Simulation summary

Q: What does r2SCAN+rVV10 give for Pca2₁ ZrO2 with 6.25% Ce on the cation sites ((111) film at +1% biaxial strain, one quasi-random Zr30Ce2O64 cell, single domain, axis 1 the long one and 3 along the polarization as counted from fluorite) (remark: not checked against measurements)?
A: The elastic constant C11 is 331 GPa, the elastic constant C22 is 373 GPa, the elastic constant C33 is 365 GPa, the elastic constant C23 is 122 GPa, the elastic constant C13 is 97 GPa and the elastic constant C12 is 127 GPa.

Task: estimate the GGA-PBEsol result for wurtzite Ga0.75Sc0.25N with B on 2.08% of the cation sites (stress-free, one quasi-random Ga35Sc12BN48 cell, single domain) (remark: not checked against measurements).
Answer: elastic constant C11 289 GPa, elastic constant C12 138 GPa, elastic constant C13 117 GPa, elastic constant C33 255 GPa and elastic constant C44 78 GPa